Computed values

Formula; Space group; Functional; Energy of formation [eV per atom]; observed
tetragonal TlSe; -; revTPSS; -0.29; formation enthalpy -61.3 kJ/mol (298 K)
cubic Nb3Ir; Pm-3n; AM05; -0.42; -